DFT results

According to GGA-PBEsol, Rh3Te8 in R-3, No. 148 (-2.25% strain applied along the [1-100] axis) has a D(E) averaged from about 0.4 eV below to about 0.4 eV above E_F of 0.336 states/eV per atom, an E_strain of 4.332 meV per atom and a uniaxial normal stress (compression negative) of -2.531 GPa. According to PBE+D3(BJ), ordered WReS2.5Se1.5 in P3m1, No. 156 has a D(E) averaged from about 0.4 eV below to about 0.4 eV above E_F of 0.377 states/eV per atom. At the PBE+D3(BJ) level, WTi3S3Se5 in Pm, No. 6 (ε_biax = +2.25% in the (001) plane) shows a D(E) averaged from about 0.4 eV below to about 0.4 eV above E_F of 0.553 states/eV per atom, an E_strain of 10.21 meV per atom and a mean in-plane stress σ_∥ (positive = tensile) of 3.861 GPa. According to r²SCAN, HfZrTiN3 in C2/m (-0.5% biaxial strain in the (001) plane) has a D(E) averaged from about 0.4 eV below to about 0.4 eV above E_F of 0.301 states/eV per atom, an E_strain of 0.937 meV per atom and a mean in-plane stress σ_∥ (positive = tensile) of -2.557 GPa. According to rev-vdW-DF2, Pt8In2As in P4/mmm, No. 123 has a D(E) averaged from about 0.4 eV below to about 0.4 eV above E_F of 0.411 states/eV per atom. According to GGA-PBEsol, PdNi2GeSi2 in P4mm, No. 99 (pressurized to 4 GPa) has a D(E) averaged from about 0.4 eV below to about 0.4 eV above E_F of 0.288 states/eV per atom. At the GGA-PBE level, ordered Mg0.5Cd0.5Sn4Se5 in P3m1, No. 156 (constrained to the MgCdZn8Se10 lattice) shows a D(E) averaged from about 0.4 eV below to about 0.4 eV above E_F of 0.344 states/eV per atom. At the DFT-LDA level, Pt2NiCu9 in P4/mmm, No. 123 (remark: doubtful) shows a D(E) averaged from about 0.4 eV below to about 0.4 eV above E_F of 0.456 states/eV per atom. At the GGA-PBEsol level, HfNb5N6 in P-6m2, No. 187 (-1.2% strain applied along the [11-20] axis) shows a D(E) averaged from about 0.4 eV below to about 0.4 eV above E_F of 0.236 states/eV per atom, an E_strain of 2.581 meV per atom and a uniaxial normal stress (compression negative) of -6.273 GPa. At the GGA-PBE level, VPt3Se8 in P-3m1, No. 164 (+2% strain applied along the [1-100] axis) shows a D(E) averaged from about 0.4 eV below to about 0.4 eV above E_F of 0.384 states/eV per atom, a spin polarization ratio near the Fermi energy of 43.64 % and a maximum site-projected spin moment of 2.088 μ_B. At the GGA-PBEsol level, Mn3Cd3O8 in C2/m, No. 12 (-0.75% strain applied along the [010] axis) (remark: doubtful) shows a D(E) averaged from about 0.4 eV below to about 0.4 eV above E_F of 0.263 states/eV per atom and a spin polarization ratio near the Fermi energy of -24.27 %. According to r2SCAN+rVV10, Sn3PtTe8 in C2/m, No. 12 has a D(E) averaged from about 0.4 eV below to about 0.4 eV above E_F of 0.451 states/eV per atom. According to GGA-PBE, MoAl12 in Im-3, No. 204 (shear strain of +0.75% between the [110] and [001] directions) has a D(E) averaged from about 0.4 eV below to about 0.4 eV above E_F of 0.317 states/eV per atom. At the GGA-PBE level, MnP-type NiSi in Pnma shows a D(E) averaged from about 0.4 eV below to about 0.4 eV above E_F of 0.291 states/eV per atom. At the GGA-PBEsol level, Sc3C2F in P-3m1 (P-3m1 order with 17% unlike pairs) shows a D(E) averaged from about 0.4 eV below to about 0.4 eV above E_F of 0.516 states/eV per atom and an energy measured from that of the P-3m1 ordering with an unlike-pair fraction of 33% of 306.7 meV per atom. According to r2SCAN+rVV10, CoAuIn2 in Cmmm (+3% biaxial strain in the (100) plane) (remark: doubtful: the average over energy may be far from the value at the Fermi level itself, and can even change the other way) has a D(E) averaged from about 0.4 eV below to about 0.4 eV above E_F of 0.404 states/eV per atom and a spin polarization ratio near the Fermi energy of -23.51 %. According to AM05, Ti3Cu2Ag in Pmmn, No. 59 has a D(E) averaged from about 0.4 eV below to about 0.4 eV above E_F of 0.568 states/eV per atom. According to rSCAN, SnSi2CGe2 in P3m1, No. 156 (pressurized to 15 GPa) has a D(E) averaged from about 0.4 eV below to about 0.4 eV above E_F of 0.132 states/eV per atom. At the r²SCAN level, HfTaNbN3 in Cm (+3.38% shear strain between [001] and [010]) shows a D(E) averaged from about 0.4 eV below to about 0.4 eV above E_F of 0.317 states/eV per atom. According to r²SCAN, TaNbN2 in Cm has a D(E) averaged from about 0.4 eV below to about 0.4 eV above E_F of 0.372 states/eV per atom. At the GGA-PBE level, Na8InAg3Pb4 in P-6m2, No. 187 shows a D(E) averaged from about 0.4 eV below to about 0.4 eV above E_F of 0.407 states/eV per atom. According to GGA-PBEsol, Hf2TiC3 in P2/m, No. 10 (-3.6% biaxial (001) strain at constant perpendicular cell length) has a D(E) averaged from about 0.4 eV below to about 0.4 eV above E_F of 0.143 states/eV per atom and a mean in-plane stress σ_∥ (positive = tensile) of -26.26 GPa. At the optB86b-vdW level, MnFeNi2 in Pmmm, No. 47 (constrained to the MnFePt2 lattice) shows a D(E) averaged from about 0.4 eV below to about 0.4 eV above E_F of 1.005 states/eV per atom and a maximum site-projected spin moment of 3.547 μ_B. At the SCAN level, Co3NiSi8 in R-3m, No. 166 (-3% strain applied along the [1-100] axis) shows a D(E) averaged from about 0.4 eV below to about 0.4 eV above E_F of 0.255 states/eV per atom.